Calculated properties

Q: What does LDA give for the layered Ruddlesden-Popper perovskite Ba4Hf3O10 ((001) film, in-plane biaxial strain of +2%, s.g. Cmce) (remark: not checked against measurements; functionals give different space groups)?
A: The elastic strain energy relative to the stress-free state is 208.7 meV per formula unit and the average in-plane normal stress (positive in tension) is 6.3 GPa.